Computed values

Ag3Pd (No. 59), (100) face, 9.3 Å slab
functional: HSE06
calculated energy gap: 0.00 eV

Ga2Ni2Sr, slab cut parallel to the (101) plane, around 12 Å in thickness, indices relative to the ordered structure's axes, outermost Ga exchanged for Si
functional: HISS+SOC
calculated energy gap: 0.00 eV

Ni5Pd4Fe4, slab cut parallel to the (100) plane, around 9 Å in thickness, indices relative to the ordered structure's axes, outermost Fe exchanged for Co
functional: HISS
calculated energy gap: 0.00 eV

RuSbS (No. 4)
functional: HSE06
calculated energy gap: 1.69 eV

HfZrTi2As2 (I4mm), (100) surface, 5.6 Å film
functional: HISS
calculated energy gap: 0.00 eV

RhFe4Mo (No. 216)
functional: PBEsol+DMFT
calculated energy gap: 0.00 eV

MnKF3, slab cut parallel to the (100) plane, approximately 9 Å thick, with H on the outermost F sites
functional: r²SCAN
calculated energy gap: 2.51 eV

ordered AgAlS0.5Se1.5 (No. 5), (100) face, 10.8 Å slab
functional: HSE06
calculated energy gap: 2.68 eV